We ran DFT (r2SCAN) on Rh₂Pt₈Zn (space group C2/m) and found that its field gradient's asymmetry (Rh) is 0.10. We ran DFT (r2SCAN) on ScVAu4 (space group P4/mmm) and found that its field gradient's asymmetry (V) is 0.32. We ran DFT (r2SCAN) on Rh₄Ir₄Pt₅ (space group I4/m) and found that its field gradient's asymmetry (Rh) is 0.16, its field gradient Vzz (Ir) is -0.97 ×10²¹ V/m², its field gradient's asymmetry (Ir) is 0.53, its quadrupole coupling size (Ir) is 19.1 MHz and its highest NQR line (Ir) is 10.0 MHz. When CoNi₂Pt₈ (space group C2/m) is calculated with DFT (r2SCAN), the field gradient's asymmetry (Ni) is 0.19. We ran DFT (r2SCAN) on La5ZnGa2 (space group I4/mcm) and found that its field gradient's asymmetry (Zn) is 0.00. When RhIrO₄ (space group Cmmm) is calculated with DFT (r2SCAN), the field gradient's asymmetry (Rh) is 0.22, the field gradient Vzz (Ir) is -20.3 ×10²¹ V/m², the field gradient's asymmetry (Ir) is 0.75, the quadrupole coupling size (Ir) is 402 MHz and the highest NQR line (Ir) is 219 MHz. When NbMnCoPt (space group Pmmm) is calculated with DFT (r2SCAN), the field gradient's asymmetry (Nb) is 0.72 and the field gradient's asymmetry (Mn) is 0.33. When Au₂HfTe₃ (space group C2/m) is calculated with r2SCAN+rVV10, the field gradient's asymmetry (Hf) is 0.53. We ran DFT (r2SCAN) on Sc₃NiAu₂Zn₃ (space group P6̄2m) and found that its field gradient's asymmetry (Sc) is 0.02, its field gradient Vzz (Au) is 13.4 ×10²¹ V/m² and its field gradient's asymmetry (Au) is 0.00. When Ti₂AuAl (space group P4/mmm) is calculated with DFT (r2SCAN), the field gradient's asymmetry (Ti) is 0.22, the field gradient Vzz (Au) is -27.4 ×10²¹ V/m² and the field gradient's asymmetry (Au) is 0.00. We ran DFT (r2SCAN) on BaCaMg₂Rh (space group P4/mmm) and found that its field gradient's asymmetry (Ba) is 0.04. When MnAu3 (space group I4/mmm) is calculated with DFT (r2SCAN), the field gradient's asymmetry (Mn) is 0.22. We ran DFT (r2SCAN) on HgCrPoO₆ (space group C2/c) and found that its field gradient's asymmetry (Po) is 0.04. When Pt5Ag2ZnB2 (space group P4/mbm) is calculated with DFT (r2SCAN), the field gradient's asymmetry (Ag) is 0.15. When HfVAu4 (space group P4/mmm) is calculated with DFT (r2SCAN), the field gradient's asymmetry (V) is 0.42. When LuThPt₂ (space group Amm2) is calculated with DFT (r2SCAN), the field gradient's asymmetry (Th) is 0.12.